Simulation summary

orthorhombic-I ZrO2 (space group Pbca), at 600 K by r²SCAN → third-order anharmonic force in classically sampled thermal configurations as a percent of the harmonic force 17, Γ$_{4ph}$ as a percentage of Γ$_{total}$ for heat-carrying phonons 8, off-diagonal contribution to lattice thermal conductivity in percent 20
LiBeB$_{14}$ (space group Imma, #74) by r²SCAN (remark: has imaginary modes; without LO-TO splitting) → top zone-centre optical mode 1118 1/cm
hafnium silicon selenide (space group P4/nmm, #129) by r²SCAN → ħΩ_p 3.5 eV, ⟨v_F²⟩^(1/2) 0.76 ×10⁶ m/s, electron–phonon coupling-weighted log-average phonon energy ħω_log 14 meV, root-mean-square phonon energy ħω_2 weighted by electron–phonon coupling 28 meV, λ⟨(ħω)²⟩ 140 meV², energy below which phonons contribute 50% of the EPC constant λ 20 meV
Cu$_2$CdSnTe$_3$S (space group Cm, #8) by r²SCAN+rVV10 (remark: may be too low, without LO-TO splitting) → upper limit of the phonon spectrum 301 1/cm
Ni8GeSi7 (space group P-1), at 300 K by r²SCAN (remark: metallic, and in good metals electrons carry most of the heat; the lattice part leaves out scattering by electrons, so may be too high) → κ$_{ph}$ ∥ a 7.7 W/mK, LTC along the b-axis 7.5 W/mK, κ$_{ph}$ ∥ c 7.3 W/mK
FeSb$_2$F$_8$ (space group P$\bar{1}$, #2) by r²SCAN+U+rVV10 → F$_{vib}$(50 K) 44 meV per atom, F$_{vib}$(100 K) 41 meV per atom, F$_{vib}$(200 K) 26 meV per atom, F$_{vib}$(298 K) 1 meV per atom, F$_{vib}$(600 K) -115 meV per atom, F$_{vib}$(1000 K) -326 meV per atom
Rb$_2$TeSe$_2$ (space group Cmc2$_1$, #36) by r²SCAN+rVV10 → upper limit of the phonon spectrum 218 1/cm, highest LO phonon frequency at Γ 218 1/cm, phonon band centre 92 1/cm, Debye temperature from the first moment of the phonon density of states 177 K, width of the largest phonon bandgap 51 1/cm, phonon zero-point energy E$_{ZP}$ 17.1 meV per atom
hafnium pentatelluride (space group Cmcm, #63), free holes by HSE06+SOC → S (900 K, doping 1e+18 cm⁻³) -63 μV K⁻¹, S (900 K, doping 1e+19 cm⁻³) -37 μV K⁻¹, S (900 K, doping 1e+20 cm⁻³) 113 μV K⁻¹
B11 TiAg (space group P4/nmm), at 600 K by r²SCAN (remark: metallic, and in good metals electrons carry most of the heat; by r2SCAN, their part is 71 W/(m K) at 300 K; the lattice part leaves out scattering by electrons, so may be too high) → κ$_{ph}$ ∥ a 5.1 W/mK, LTC along the b-axis 5.1 W/mK, κ$_{ph}$ ∥ c 1.4 W/mK
Rb$_2$Cu$_2$TiS$_4$ (space group P4$_2$/mcm, #132) by r²SCAN → rms vibrational amplitude of rubidium along a single axis at T = 0 K 0.053 Å, rms vibrational amplitude of copper along a single axis at T = 0 K 0.052 Å, rms vibrational amplitude of titanium along a single axis at T = 0 K 0.042 Å, rms vibrational amplitude of sulfur along a single axis at T = 0 K 0.054 Å
BaCaNiF$_6$ (space group P$\bar{3}$1c, #163) by r²SCAN+U and HSE06 → frequency of the most intense IR-active phonon 343 1/cm, integrated intensity of the strongest infrared absorption band 1125 km/mol, total IR intensity 2077 km/mol, highest LO frequency of the IR-active modes 475 1/cm
L12 TiIr$_3$ (space group Pm$\bar{3}$m, #221) by r²SCAN → relative increase in electrical resistivity with temperature at 300 K 0.36 % per K, 77 K resistivity 1.9 uOhm cm, electrical resistivity ρ at 300 K of a 8 nm wire oriented along the most favourable of the three axes 25 uOhm cm, current-weighted average electron MFP ⟨ℓ⟩ at 300 K 7.7 nm, Drude lifetime τ$_D$ at T = 300 K 10 fs, electronic thermal conductivity from the Wiedemann–Franz law at 300 K 55 W/mK
Zr$_5$Te$_4$ (space group I4/m, #87) by r²SCAN → mean vibrational wavenumber of the Zr sublattice 155 1/cm, mean vibrational wavenumber of the Te sublattice 124 1/cm
Sr$_5$TeSe$_4$ (space group I4/m, #87), T = 600 K by r²SCAN+rVV10 → third-order anharmonic force in classically sampled thermal configurations as a percent of the harmonic force 26, Γ$_{4ph}$ as a percentage of Γ$_{total}$ for heat-carrying phonons 20, off-diagonal contribution to lattice thermal conductivity in percent 8
K$_3$NaSi$_4$ (space group P2$_1$/c, #14) by r²SCAN → frequency of the most intense IR-active phonon 187 1/cm, integrated intensity of the strongest infrared absorption band 197 km/mol, total IR intensity 1030 km/mol, highest LO frequency of the IR-active modes 497 1/cm
BaSb2B2O7 (space group R32) by r²SCAN → highest LO frequency of the IR-active modes 1048 1/cm
Cs$_2$Al$_2$As$_2$O$_7$ (space group Imm2, #44) by r²SCAN → ion-clamped dielectric constant 2.79, ε$_{ionic}$ 3.88, index of refraction 1.67, Δn 0.048, normal-incidence reflectance below the band gap 0.063, electronic polarizability α$_e$ 21.9 Å³ per formula unit
Pb$_3$Mg$_3$(TeO$_6$)(PO$_4$)$_2$ (space group P321, #150) by r²SCAN → effective e$_{33}$ along the optimum direction 0.61 C/m2, maximum longitudinal piezoelectric strain constant 16.6 pC/N, magnitude of d$_h$ 0.0 pC/N, maximum longitudinal piezoelectric voltage coefficient g$_{33}$* 59.3 mV m/N, highest electromechanical coupling constant K² (thickness mode) 1.4 %, maximum thickness-shear electromechanical coupling coefficient k² 11.1 %
β-cadmium diphosphide (space group P4$_3$2$_1$2, #96) by r²SCAN (remark: signs depend on the cell's orientation) → optical-phonon contribution to the Pockels tensor element r$_{41}$ 0.09 pm/V
Mg$_2$HfZrN$_4$ (space group P2/m, #10) by r²SCAN → RMS atomic displacement (Zr, a axis, 298 K) 0.062 Å, rms displacement of Zr along the b axis at 298 K 0.052 Å, Zr c-axis RMS displacement at 298 K 0.052 Å, RMS atomic displacement (N, a axis, 298 K) 0.062 Å, rms displacement of N along the b axis at 298 K 0.061 Å, N c-axis RMS displacement at 298 K 0.061 Å
W3MoSe4S4 (space group P-6m2), at 600 K by r²SCAN+rVV10 → κ$_{lat}$ 31 W/mK, lattice thermal conductivity without isotope scattering 34 W/mK, κ$_{lat}$ (grain size 100 nm) 15 W/mK, phonon thermal diffusivity D$_{ph}$ 15 mm²/s, C$_V$ 2.08 MJ/(m³ K), anharmonic phonon line width in % of frequency (heat-capacity-weighted average) 0.45
HfZrS6 (space group Pm) by r²SCAN and r²SCAN+rVV10 (remark: signs depend on the cell's orientation) → linear electrooptic coefficient r33 (electronic only) 1.21 pm/V, linear electrooptic coefficient r42 (electronic only) -0.05 pm/V, linear electrooptic coefficient r13 (electronic only) -0.05 pm/V, linear electrooptic coefficient r31 (electronic only) -0.09 pm/V, linear electrooptic coefficient r53 (electronic only) -0.07 pm/V, linear electrooptic coefficient r11 (electronic only) 0.03 pm/V
CaAg$_2$SiF$_8$ (space group P2/m, #10) by r²SCAN (remark: has imaginary modes; without LO-TO splitting) → top zone-centre optical mode 753 1/cm
AgAlP$_2$Se$_6$ (space group C2, #5), electrons in the conduction band by r²SCAN+SOC → max. power factor/τ (Seebeck magnitude ≥ 100 μV/K, T = 300 K) 2.4 ×10¹⁰ W/(m K² s)